Computed values

PrBi2O4Cl (P4/mmm) by PBE+U -> max. atomic spin moment ms 1.906 Bohr magnetons